Computed values

crystal, space group, system, theory, remark, result
Ag6CdAl, #123, -, DFT-PBEsol, -, bulk modulus 114 GPa
Ba3CaSe4, #123, -, DFT (LDA), -, volume 32.2 Å³ per atom
Ti4NbMo3Fe4, P2/m, -, DFT-r2SCAN, -, volume 14.6 Å³ per atom
LaCoSi2, #63, -, DFT-r2SCAN, -, density of states within about 0.2 eV of the Fermi level 0.474 states/eV per atom; spin polarisation near the Fermi level 13.56 %; largest spin moment on one atom 0.821 μB
Sr2RhNiSi2, #115, -, vdW-DF3-opt2, -, density of states within about 0.2 eV of the Fermi level 0.639 states/eV per atom
Fe2TlTe3, #63, -, MACE-MPA-0 (machine-learned potential), without LO-TO splitting, top optical phonon 238 cm⁻¹
Cd3Al2S5Se, R3, on the lattice of Zn3Al2S5Se, DFT (LDA), -, calculated smallest direct gap 2.073 eV
Y3Ni2ZnAl3, #189, -, DFT-PBEsol, -, volume 18.3 Å³ per atom